Calculated properties

(001)-oriented GaCoCe surface (space group No. 12), Ce-terminated, with CoGa beneath / DFT (r2SCAN) / Ce surface-atom displacement along the outward normal, referenced to the slab center -0.07 Å
LuHI2 (space group No. 194) / r2SCAN+rVV10 / nearest-neighbour Lu–H distance 2.25 Å / nearest-neighbour Lu–I distance 3.06 Å
Li4GeO4 (lithium orthogermanate) (space group No. 63), N at the O position, 8f site, fractional coordinates 0, 0.2, 0.51 / hybrid DFT (HSE06) / charge-state transition level (+1/0) referenced to the VBM 1.43 eV / charge-state transition level (+1/0) under the CBM 4.76 eV / charge-state transition level (0/-1) referenced to the VBM 3.17 eV / charge-state transition level (0/-1) under the CBM 3.02 eV
PtS (platinum(II) sulfide) (space group No. 84), (001) surface, terminated by half a layer of Pt, with 2 S beneath, from the bulk band edges / DFT (r2SCAN) / E_vac − E_CBM 5.35 eV
Cu2Bi2O2SeS (space group No. 99), neutral Cu vacancy, Cu-rich / DFT (r2SCAN) / energy of formation with atoms fixed at their unrelaxed positions 0.28 eV
quartz (silica) (space group No. 154), Al at the Si position adjacent to the O vacancy / DFT (r2SCAN) / charge-state transition level (+1/-1) referenced to the VBM 3.02 eV
(11-1)-oriented Pd5As surface (space group No. 12), terminated by half a layer of Pd, with Pd beneath / DFT (r2SCAN) / E_surf 1.42 J/m2
AlZn2AgS4 (space group No. 121), N at the S position / r2SCAN with HSE06 band edges (remark: further charges may be stable) / zero-phonon line for electron capture in charge state 0 2.24 eV / structural relaxation energy after a defect of charge 0 captures an electron 0.31 eV / mean phonon energy ħω for electron capture at q = 0 42 meV / lower bound to the Huang-Rhys S factor for electron capture at a centre in charge state 0 7.4 / classical electron capture barrier for charge state 0 3.01 eV / vertical emission energy for radiative electron capture by the 0 state 1.93 eV
BaAg2SnSeS3 (space group P1), La on Ba's site / r2SCAN+rVV10 with HSE06 band edges (remark: further charges may be stable) / charge-state transition level (+1/-1) referenced to the VBM 0.81 eV / charge-state transition level (+1/-1) under the CBM 0.40 eV
Cu4Bi4S9 (space group No. 62), Br at the S position, 4c site (0.03, 0.25, 0.88), most favorable growth conditions for this defect / r2SCAN with HSE06 band edges (remark: further charges may be stable) / charge-state +1 formation energy (EF at the VB maximum) -0.26 eV / charge-state -1 formation energy (EF at the VB maximum) 2.72 eV
(110)-oriented Sn2Ag3Ge3P6 surface (space group No. 217), terminated by half a layer of Ag, with Ge2P3 beneath, from the bulk band edges / DFT (r2SCAN) / valence band maximum below the vacuum level 4.99 eV
mullite-type Al4Bi2O9, H interstitial, growth conditions giving the lowest defect formation energy / r2SCAN with HSE06 band edges / charge-state +1 formation energy (EF at the VB maximum) -1.31 eV / charge-state -1 formation energy (EF at the VB maximum) 5.13 eV
(100)-oriented Ga3Ti2 surface (space group No. 83), terminated by half a layer of Ga, with Ga and Ti beneath / DFT (r2SCAN) / E_vac − EF 4.50 eV
Be0.25Mn0.75Se (space group No. 216), disordered solid solution / DFT (r2SCAN) / average nearest-neighbor distance d(Be–Se) 2.28 Å / average nearest-neighbor distance d(Mn–Se) 2.52 Å
WFe2P12 (space group Pbcn), dilute Ga solute / DFT (r2SCAN) (remark: it replaces Fe; with a chemical potential of -1.81 eV for the replaced atom) / dissolution energy from the elemental solute 0.19 eV
AgPS (space group No. 62), As at the S position / r2SCAN with HSE06 band edges / charge-state transition level (+1/0) referenced to the VBM 0.11 eV / charge-state transition level (+1/0) under the CBM 0.78 eV / charge-state transition level (0/-1) referenced to the VBM 0.75 eV / charge-state transition level (0/-1) under the CBM 0.14 eV